First-principles data

Calculations on the bcc Mo(110) / 3 atomic planes of Ta-terminated rock-salt TaN(111) / fcc Cu(111) junction (listed from the bottom up, matched at 10:9:12 surface cells, strained by up to 3.8%, each crystal's close-packed rows turned from the last one's by 0° then 29°) with r2SCAN (remark: an idealized interface) yield a net Bader charge per area of the lower Mo of -1.9 e/nm², a net Bader charge per area of the TaN of 6.0 e/nm² and a net Bader charge per area of the upper Cu of -4.1 e/nm².
With r2SCAN, we obtain for the bcc Mo(110) / C11b MoSi2(110) junction (listed from the bottom up, matched at 10:4 surface cells, strained by up to 0.7%, each crystal's close-packed rows turned from the last one's by 4°) (remark: an idealized interface) a net Bader charge per area of the lower Mo of 1.7 e/nm² and a net Bader charge per area of the upper MoSi2 of -1.7 e/nm².
Calculations on the bcc Mo(110) / L12 Al3Li(111) junction (listed from the bottom up, matched at 12:3 surface cells, strained by up to 2.5%, close-packed rows parallel) with r2SCAN (remark: an idealized interface) yield a net Bader charge per area of the lower Mo of -5.1 e/nm² and a net Bader charge per area of the upper Al3Li of 5.1 e/nm².
With r2SCAN, we obtain for the bcc Mo(110) / Al-terminated Cmmm Al2Ti(001) junction (listed from the bottom up, matched at 14:4 surface cells, strained by up to 2.4%, each crystal's close-packed rows turned from the last one's by 5°) (remark: an idealized interface) a net Bader charge per area of the lower Mo of -4.6 e/nm² and a net Bader charge per area of the upper Al2Ti of 4.6 e/nm².
Calculations on the bcc Mo(110) / about 10 Å of melt-quenched Ta3SiN2 / bcc Mo(110) junction (the lowest in energy of 3 small samples, listed from the bottom up, close-packed rows parallel) with r2SCAN (remark: a learned potential made the glass) yield a net Bader charge per area of the lower Mo of 0.7 e/nm², a net Bader charge per area of the Ta3SiN2 of -2.7 e/nm² and a net Bader charge per area of the upper Mo of 1.9 e/nm².
Calculations on the bcc Mo(001) / Ru-terminated CsCl-type RuAl(001) junction (listed from the bottom up, strained by up to 2.8%, close-packed rows parallel) with r2SCAN (remark: an idealized interface) yield a net Bader charge per area of the lower Mo of 4.6 e/nm² and a net Bader charge per area of the upper RuAl of -4.6 e/nm².
With r2SCAN, we obtain for an N-terminated rock-salt TiN(111) barrier layer of 3 atomic planes between bcc Mo(110) leads (listed from the bottom up, matched at 10:9:10 surface cells, strained by up to 0.9%, close-packed rows parallel) (remark: an idealized interface) a net Bader charge per area of the lower Mo of 9.5 e/nm², a net Bader charge per area of the TiN of -19.1 e/nm² and a net Bader charge per area of the upper Mo of 9.5 e/nm².
Calculations on the Mo(110)–Ir(111) contact (bcc Mo, fcc Ir) (the lowest in energy of 3 small samples, listed from the bottom up, matched at 14:15 surface cells, strained by up to 1.1%, each crystal's close-packed rows turned from the last one's by 11°, with about 50% of the atoms exchanged at random between the two interfacial planes) with r2SCAN (remark: the mixing is imposed, and needn't be stable) yield a net Bader charge per area of the lower Mo of 13.0 e/nm² and a net Bader charge per area of the upper Ir of -13.0 e/nm².
With r2SCAN, we obtain for the bcc Mo(110) / about 7 Å of melt-quenched MoO2 / fcc Rh(111) junction (the lowest in energy of 3 small samples, listed from the bottom up, matched at 14:15 surface cells, strained by up to 1.7%, each crystal's close-packed rows turned from the last one's by 11°) (remark: a learned potential made the glass) a net Bader charge per area of the lower Mo of 10.4 e/nm², a net Bader charge per area of the MoO2 of -6.3 e/nm² and a net Bader charge per area of the upper Rh of -4.1 e/nm².
With r2SCAN, we obtain for the bcc Mo(110) / Nb-terminated A15 Nb3Al(001) junction (listed from the bottom up, matched at 12:3 surface cells, strained by up to 2.6%, close-packed rows parallel) (remark: an idealized interface) a net Bader charge per area of the lower Mo of -4.4 e/nm² and a net Bader charge per area of the upper Nb3Al of 4.4 e/nm².
With r2SCAN, we obtain for the bcc Mo(110)/CsCl-type NiAl(110) interface (listed from the bottom up, matched at 6:4 surface cells, strained by up to 2.5%, each crystal's close-packed rows turned from the last one's by 16°) (remark: an idealized interface) a net Bader charge per area of the lower Mo of -0.6 e/nm² and a net Bader charge per area of the upper NiAl of 0.6 e/nm².
With r2SCAN+rVV10, we obtain for the bcc Mo(110) / one sheet of h-BN / bcc Mo(110) junction (listed from the bottom up, matched at 7:9:7 surface cells, strained by up to 1.3%, each crystal's close-packed rows turned from the last one's by 6° then 6°, taking the sheet's zigzag rows) (remark: an idealized interface; a layer is distorted or partly rebuilt) a net Bader charge per area of the lower Mo of 2.1 e/nm², a net Bader charge per area of the h-BN of -4.5 e/nm² and a net Bader charge per area of the upper Mo of 2.3 e/nm².
Calculations on the bcc Mo(110) / C54 TiSi2(001) junction (listed from the bottom up, matched at 11:4 surface cells, strained by up to 2%, each crystal's close-packed rows turned from the last one's by 12°, with a the shortest axis and c the longest) with r2SCAN (remark: an idealized interface) yield a net Bader charge per area of the lower Mo of 0.2 e/nm² and a net Bader charge per area of the upper TiSi2 of -0.2 e/nm².
With r2SCAN, we obtain for an Ta-terminated rock-salt TaN(111) barrier layer of 3 atomic planes between bcc Mo(110) leads (listed from the bottom up, matched at 6:5:6 surface cells, strained by up to 0.9%, each crystal's close-packed rows turned from the last one's by 19° then 19°) (remark: an idealized interface) a net Bader charge per area of the lower Mo of -1.9 e/nm², a net Bader charge per area of the TaN of 3.7 e/nm² and a net Bader charge per area of the upper Mo of -1.9 e/nm².